Calculated properties

Ru(0001) slab with an ordered (2×2) overlayer of O adatoms in threefold hcp positions (¼ monolayer), surface Ru atom (bonded to O and 9 Ru, and to F of the adsorbate; 1.1 Å below the adsorbate-free surface's top heavy atom) beside intact adsorbed MoF6, coverage 0.99 per nm² by r²SCAN on r²SCAN+rVV10 geometries (remark: partly dissociated, with a bond stretched by over 18%) -> Bader effective charge of ruthenium in the ground state 0.43 e, Bader charge on core-ionised Ru, counting the hole's positive charge 0.10 e
clean RuAl(110), surface Ru atom (bonded to 6 Al and 4 Ru, and to C of the adsorbate; 0.1 Å above the adsorbate-free surface's top heavy atom; one of 2 alike) beside intact adsorbed CF2, coverage 1.00 per nm² by r²SCAN on r²SCAN+rVV10 geometries (remark: at best metastable, as a reacted form is lower) -> Bader effective charge of ruthenium in the ground state -1.30 e, Bader charge on core-ionised Ru, counting the hole's positive charge -1.25 e
single Ru atom on unsupported 1H-phase MoS2 monolayer with one Mo atom removed, where it lands by r²SCAN+rVV10 -> Q_B(Ru) 0.58 e, Hirshfeld moment on Ru 0.17 μ_B, total spin magnetic moment 2 μ_B, shortest Ru–S distance d_min 2.15 Å
Ru interstitial in a-Cu50Zr50, relaxed from the largest voids, mean over sites by r²SCAN (remark: a learned potential made the glass) -> Ru Bader charge in the transition state for the lowest-barrier migration hop -1.62 e, Ru Bader volume in the transition state for the lowest-barrier migration hop 22.8 Å3, magnetic moment of Ru at the easiest hop's saddle 0.0 μ_B, d_NN(Ru) at the saddle point of the lowest-barrier hop 2.49 Å
NTa2 in #162, vacancy-assisted Ru migration, on Ta's site, paired with a vacancy of Ta by r²SCAN -> Bader charge on Ru at the saddle point -0.36 e, Ru magnetic moment at the saddle point 0.0 μ_B, relaxation volume at the saddle point -3.9 Å3, nearest ruthenium-nitrogen distance at the transition state 2.11 Å, nearest ruthenium-tantalum distance at the transition state 2.51 Å
hydroxylated monoclinic HfO2(-111), with 2.3 terminal OH and 2.3 bridging OH per nm², Ru atom (bonded to 4 O, and to 2 O of the surface) of intact adsorbed RuO4, coverage 0.76 per nm² by r²SCAN on r²SCAN+rVV10 geometries -> Bader effective charge of ruthenium in the ground state 2.25 e
NZr in #225, Ru_{Zr} defect by r²SCAN -> net Bader charge of ruthenium 0.13 e, atomic magnetic moment of ruthenium 0.0 μ_B, relaxation volume 2.1 Å3, closest Ru-N contact 2.08 Å, closest Ru-Zr contact 2.62 Å
an extra Ru atom in hydrogenated amorphous silicon carbonitride (SiCN:H) with 39% H, charge +2, mean over cells' lowest sites by r²SCAN (remark: the glass is a bond-switching model) -> Q_B(Ru) 0.38 e, total spin magnetic moment 0 μ_B
one extra Ru atom in phosphosilicate glass whose P:Si atomic ratio is 1:8, charge +3, mean over cells' lowest sites by r²SCAN (remark: the glass is a bond-switching model) -> Q_B(Ru) 1.66 e, total spin magnetic moment 3 μ_B
bare Mo(110), Ru atom (bonded to 8 C, and to Mo of the surface) of intact adsorbed RuCpEt(CO)2, coverage 0.89 per nm² by r²SCAN on r²SCAN+rVV10 geometries -> Bader effective charge of ruthenium in the ground state 0.51 e, Bader charge on core-ionised Ru, counting the hole's positive charge 0.17 e, Bader electrons gained by the adsorbate upon core-hole creation (overestimates the charge transfer) 0.97
Ru interstitial in a-Si2N2O, charge +1, mean over cells' lowest sites by r²SCAN (remark: a learned potential made the glass; the guest binds to a flaw of the glass in some cells) -> Q_B(Ru) 0.30 e, total spin magnetic moment 1 μ_B
Ru interstitial in a-Al2SiO5, charge +3, mean over cells' lowest sites by r²SCAN (remark: a learned potential made the glass) -> Q_B(Ru) 1.55 e, total spin magnetic moment 2 μ_B
TiB2 in P6/mmm, Ru migration by the vacancy mechanism, on Ti's site, paired with a vacancy of Ti by r²SCAN -> net atomic charge of Ru from Bader analysis, lowest-energy state 0.31 e, Ru magnetic moment in the lowest-energy configuration 0.0 μ_B, relaxation volume in the lowest-energy state -2.8 Å3, shortest Ru–B interatomic distance in the most stable configuration 2.35 Å, shortest Ru–Ti interatomic distance in the most stable configuration 3.01 Å
CW in #187, vacancy-assisted Ru migration, on C's site, paired with a vacancy of C by r²SCAN -> Bader charge on Ru at the saddle point -0.84 e, Ru magnetic moment at the saddle point 0.01 μ_B, relaxation volume at the saddle point 15.0 Å3, nearest ruthenium-carbon distance at the transition state 2.19 Å, nearest ruthenium-tungsten distance at the transition state 2.29 Å
Si(111) with a full monolayer of H, one bound to each top Si atom, Ru atom (bonded to 4 O) of intact adsorbed RuO4, coverage 0.87 per nm² by r²SCAN on r²SCAN+rVV10 geometries (remark: at best metastable, as a reacted form is lower; a bond of the surface opens; less sure, as electrons probably drifted into a level that the hole pulls down) -> Bader charge on core-ionised Ru, counting the hole's positive charge 1.46 e, Bader electrons gained by the adsorbate upon core-hole creation (overestimates the charge transfer) 0.84
an extra Ru atom in fluorosilicate glass (SiOF) with 7% F, charge -1, mean over cells' lowest sites by r²SCAN (remark: the glass is a bond-switching model) -> Q_B(Ru) -0.30 e, total spin magnetic moment 1 μ_B
Au in #225, Ru on Au's site at the top of the slip by 1/6[11-2] on (111) by r²SCAN -> net atomic charge of Ru from Bader analysis, site nearest the fault plane 0.47 e, nearest-neighbor distance of Ru on the site nearest the fault plane 2.815 Å, Bader charge on Ru in the bulk-like region far from the fault 0.46 e, shortest interatomic distance to Ru at a site far from the fault 2.881 Å, ΔV_rel at a site remote from the fault plane -2.5 Å3
one Ru atom on free-standing pristine monolayer WSe2 in the 1H phase, under 6% biaxial tension, where it lands by r²SCAN+rVV10 -> Q_B(Ru) 0.23 e, Hirshfeld moment on Ru 1.57 μ_B, total spin magnetic moment 2 μ_B, shortest Ru–Se distance d_min 2.43 Å, shortest Ru–W distance d_min 2.62 Å
single Ru atom on suspended single-layer GaSe with one V_Se in the top face, where it lands from above by r²SCAN+rVV10 -> Q_B(Ru) -0.09 e, Hirshfeld moment on Ru 1.85 μ_B, total spin magnetic moment 2 μ_B, shortest Ru–Ga distance d_min 2.43 Å
Ru interstitial in a-W39Si23N38, relaxed from the largest voids, mean over sites by r²SCAN (remark: a learned potential made the glass) -> Bader effective charge of Ru at its stable site, positive for electron loss -0.16 e, atomic volume of Ru at its relaxed site from Bader analysis 16.9 Å3, magnetic moment of Ru at its equilibrium site 0.0 μ_B, equilibrium distance between Ru and the closest atom 2.12 Å
Ru interstitial in a-Al3O3N, charge +2, mean over cells' lowest sites by r²SCAN (remark: a learned potential made the glass) -> Q_B(Ru) 0.78 e, total spin magnetic moment 2 μ_B
Ru interstitial in a-LaAlO3, charge 0, mean over cells by r²SCAN (remark: a learned potential made the glass) -> Bader charge of ruthenium (Ru) at the saddle point of the diffusion hop 0.09 e, total magnetic moment at the transition state of migration 0 μ_B, Ru nearest-neighbor distance at the top of the migration barrier 1.93 Å, glass strain energy at the top of the migration barrier 2.26 eV
CZr in #225, vacancy-assisted Ru migration, on C's site, paired with a vacancy of C by r²SCAN -> Bader charge on Ru at the saddle point -1.01 e, Ru magnetic moment at the saddle point 0.0 μ_B, relaxation volume at the saddle point 21.5 Å3, nearest ruthenium-carbon distance at the transition state 1.99 Å, nearest ruthenium-zirconium distance at the transition state 2.47 Å
sp²-bonded a-BN with one extra Ru atom, charge +1, mean over cells by r²SCAN (remark: the glass is a bond-switching model) -> Bader charge of Ru in the initial state of the migration 0.64 e, initial-state total magnetic moment for migration 1 μ_B, shortest interatomic distance to Ru in the initial state of migration 2.06 Å, network deformation energy of the glass in the initial configuration of the diffusion hop -2.42 eV